Simulation summary

SnF4(001) slab, reaction SnCl3* + F* + HCl(g) → SnCl4* + HF(g) at a top Sn atom (originally bonded to 6 F), 1.65 nm² cell
functional: rev-vdW-DF2//r2SCAN+rVV10
remark: not checked against measurements; a state may be metastable
reaction energy of the ligand's uptake: 0.16 eV

fluorinated anatase TiO2(101), with 10.3 F per nm², reaction Ti(acac)* + F* + Hacac(g) → Ti(acac)2* + HF(g) at a top Ti atom (originally bonded to 4 O and 2 F), 1.16 nm² cell
functional: RPBE//r2SCAN+rVV10
remark: not checked against measurements; crowded by its periodic images
reaction energy of the ligand's uptake: 1.30 eV

β-ZrF4(100) surface, reaction ZrBr* + F* + SiBr4(g) → ZrBr2* + SiFBr3(g) at a top Zr atom (originally bonded to 6 F), 1.54 nm² cell
functional: RPBE//r2SCAN+rVV10
remark: not checked against measurements; a state may be metastable
reaction energy of the ligand's uptake: 0.26 eV

NiCl2(10-14) slab, reaction Ni* + PF3(g) → Ni(PF3)* at a top Ni atom (originally bonded to 5 Cl), 1.44 nm² cell
functional: rev-vdW-DF2//r2SCAN+rVV10
remark: not checked against measurements
reaction energy of the ligand's uptake: -0.69 eV

(111)-oriented bixbyite In2O3 with a clean surface, reaction In(CH3COO)* + CH3COOH(g) → In(CH3COO)2* + H* (on O) at a top In atom (originally bonded to 5 O), 1.78 nm² cell
functional: HSE06-D3(BJ)//r2SCAN+rVV10
remark: not checked against measurements; a state may be metastable
reaction energy of the ligand's uptake: -0.96 eV

HfF4(100) slab, reaction Hf* + F* + H(Me2amd)(g) → Hf(Me2amd)* + HF(g) (Me2amd = N,N'-dimethylacetamidinate) at a top Hf atom (originally bonded to 6 F), 1.52 nm² cell
functional: rev-vdW-DF2//r2SCAN+rVV10
remark: not checked against measurements
reaction energy of the ligand's uptake: -0.31 eV

a-AlF3, reaction Al* + F* + C2H6(g) → Al(C2H5)* + HF(g) at a top Al atom (originally bonded to 5 F), 1.39 nm² cell
functional: HSE06-D3(BJ)//r2SCAN+rVV10
remark: not checked against measurements; one site of one small amorphous model
reaction energy of the ligand's uptake: 1.85 eV

GaN(0001), with three F for every four top Ga atoms, reaction Ga(CH3)* + F* + Al(CH3)3(g) → Ga(CH3)2* + AlF(CH3)2(g) at a top Ga atom (originally bonded to 3 N and 3 F), 1.40 nm² cell
functional: RPBE//r2SCAN+rVV10
remark: not checked against measurements; a state may be metastable; the polar slab has an unscreened field
reaction energy of the ligand's uptake: 0.90 eV

YF3(010) slab, reaction Y(CH3)2* + F* + CH4(g) → Y(CH3)3* + HF(g) at a top Y atom (originally bonded to 8 F), 1.66 nm² cell
functional: rev-vdW-DF2//r2SCAN+rVV10
remark: not checked against measurements
reaction energy of the ligand's uptake: 3.78 eV

LaF3(0001) slab, reaction La(py)* + pyridine(g) → La(py)2* (py = pyridine) at a top La atom (originally bonded to 9 F), 1.33 nm² cell
functional: rev-vdW-DF2//r2SCAN+rVV10
remark: not checked against measurements; a state may be metastable
reaction energy of the ligand's uptake: 0.08 eV

a-AlOF, reaction Al* + F* + C2H6(g) → Al(C2H5)* + HF(g) at a top Al atom (originally bonded to 4 F and 2 O), in a rebuilt form of the surface, 1.39 nm² cell
functional: ωB97M-V//r2SCAN+rVV10
remark: not checked against measurements; one site of one small amorphous model
reaction energy of the ligand's uptake: 2.09 eV

fluorinated α-Al2O3(0001), θ(F) = 10.2 nm⁻², reaction Al* + F* + HCOOH(g) → Al(HCOO)* + HF(g) at a top Al atom (originally bonded to 3 F and 3 O), in a rebuilt form of the surface, 1.37 nm² cell
functional: ωB97M-V//r2SCAN+rVV10
remark: not checked against measurements; the starting site has a lower form; the surface has many rebuilt forms, and lower ones may exist
reaction energy of the ligand's uptake: -0.93 eV

pristine Cu2O(111) surface, reaction Cu* + Hacac(g) → Cu(acac)* + H* (on O) at a top Cu atom (originally bonded to 1 O), 1.24 nm² cell
functional: r2SCAN+rVV10
remark: not checked against measurements
reaction energy of the ligand's uptake: -1.44 eV

β-ZrF4(-111) surface, reaction Zr* + F* + Zn(C2H5)2(g) → Zr(C2H5)* + ZnF(C2H5)(g) at a top Zr atom (originally bonded to 6 F), 1.80 nm² cell
functional: RPBE//r2SCAN+rVV10
remark: not checked against measurements
reaction energy of the ligand's uptake: 1.35 eV

CoCl2(10-14) slab, reaction Co(THF)* + THF(g) → Co(THF)2* at a top Co atom (originally bonded to 5 Cl), 1.49 nm² cell
functional: rev-vdW-DF2//r2SCAN+rVV10
remark: not checked against measurements
reaction energy of the ligand's uptake: -0.28 eV

fluorinated (-111) facet of m-HfO2 carrying 18.3 F per square nanometre, reaction Hf* + pyridine(g) → Hf(py)* (py = pyridine) at a top Hf atom (originally bonded to already come out onto the surface, 6.3 Å from its site, and has 6 F), in a rebuilt form of the surface, 1.31 nm² cell
functional: r2SCAN+rVV10
remark: not checked against measurements; the surface has many rebuilt forms, and lower ones may exist; the surface is metastable, as it has a lower form
reaction energy of the ligand's uptake: -1.88 eV

ZnF2(110) slab, reaction Zn(HCOO)* + F* + HCOOH(g) → Zn(HCOO)2* + HF(g) at a top Zn atom (originally bonded to 5 F), 1.65 nm² cell
functional: ωB97M-V//r2SCAN+rVV10
remark: not checked against measurements; a state may be metastable
reaction energy of the ligand's uptake: -0.16 eV

fluorinated (-111) facet of m-HfO2 carrying 18.3 F per square nanometre, reaction Hf(NMe2)* + F* + HNMe2(g) → Hf(NMe2)2* + HF(g) at a top Hf atom (originally bonded to already come out onto the surface, 6.3 Å from its site, and has 6 F), in a rebuilt form of the surface, 1.31 nm² cell
functional: r2SCAN+rVV10
remark: not checked against measurements; the surface has many rebuilt forms, and lower ones may exist; the surface is metastable, as it has a lower form
reaction energy of the ligand's uptake: 1.13 eV

rutile SnO2(110) fluorinated to a coverage of 9.3 F atoms/nm², reaction SnH* + F* + SiH4(g) → SnH2* + SiH3F(g) at a top Sn atom (originally bonded to 5 O and 1 F), 1.29 nm² cell
functional: RPBE//r2SCAN+rVV10
remark: not checked against measurements; a state may be metastable; sensitive to the slab's thickness
reaction energy of the ligand's uptake: 0.97 eV

fluorinated beta-Ga2O3(010), 11.6 F/nm², reaction Ga(NMe2)2* + F* + HNMe2(g) → Ga(NMe2)3* + HF(g) at a top Ga atom (originally bonded to 3 F and 2 O), 1.37 nm² cell
functional: HSE06-D3(BJ)//r2SCAN+rVV10
remark: not checked against measurements; a state may be metastable; the surface is metastable, as it has a lower form
reaction energy of the ligand's uptake: 0.54 eV

GaF3(01-12) with an extra GaF3 formula unit, reaction GaCl2* + F* + SiCl4(g) → GaCl3* + SiFCl3(g) at the added Ga atom (originally bonded to 6 F), 2.01 nm² cell
functional: r2SCAN+rVV10
remark: not checked against measurements
reaction energy of the ligand's uptake: -0.56 eV

CuI(110) slab, reaction Cu(CO)* + CO(g) → Cu(CO)2* at a top Cu atom (originally bonded to 3 I), 1.52 nm² cell
functional: RPBE//r2SCAN+rVV10
remark: not checked against measurements; a state may be metastable; includes a rearrangement of the surface
reaction energy of the ligand's uptake: 0.12 eV

InF3(01-12) slab, reaction In* + F* + HCl(g) → InCl* + HF(g) at a top In atom (originally bonded to 6 F), 1.17 nm² cell
functional: HSE06-D3(BJ)//r2SCAN+rVV10
remark: not checked against measurements
reaction energy of the ligand's uptake: -0.44 eV

Ru(0001) with one atom added on the surface, reaction Ru(hfac)2* + Hhfac(g) → Ru(hfac)3* + 0.5 H2(g) at the added Ru atom (originally bonded to 3 Ru), 1.57 nm² cell
functional: r2SCAN+rVV10
remark: not checked against measurements; crowded by its periodic images; its electronic state is in doubt
reaction energy of the ligand's uptake: -1.44 eV

unmodified (-111) face of monoclinic-phase ZrO2, reaction Zr* + H(Me2amd)(g) → Zr(Me2amd)* + H* (on O) (Me2amd = N,N'-dimethylacetamidinate) at a top Zr atom (originally bonded to 6 O), 1.33 nm² cell
functional: ωB97M-V//r2SCAN+rVV10
remark: not checked against measurements
reaction energy of the ligand's uptake: -2.23 eV

LiF(100) slab, reaction Li* + PMe3(g) → Li(PMe3)* at a top Li atom (originally bonded to 5 F), 1.18 nm² cell
functional: HSE06-D3(BJ)//r2SCAN+rVV10
remark: not checked against measurements
reaction energy of the ligand's uptake: -0.64 eV

SiO2(101) (α-cristobalite) with 4.9 F nm⁻², reaction Si* + F* + SiI4(g) → SiI* + SiFI3(g) at a top Si atom (originally bonded to 3 O and 1 F), 1.63 nm² cell
functional: r2SCAN+rVV10
remark: not checked against measurements
reaction energy of the ligand's uptake: 0.18 eV

pristine CuO(111) surface, reaction Cu* + Hacac(g) → Cu(acac)* + H* (on O) at a top Cu atom (originally bonded to 3 O), 1.39 nm² cell
functional: rev-vdW-DF2//r2SCAN+rVV10
remark: not checked against measurements; its electronic state is in doubt; r2SCAN+rVV10 distorts this crystal's cell
reaction energy of the ligand's uptake: -1.38 eV

bare bixbyite Y2O3(111), reaction YCl3* + TMEDA(g) → YCl3(TMEDA)* (TMEDA = tetramethylethylenediamine) at a top Y atom (originally bonded to 5 O), 1.94 nm² cell
functional: HSE06-D3(BJ)//r2SCAN+rVV10
remark: not checked against measurements; a state may be metastable
reaction energy of the ligand's uptake: 0.25 eV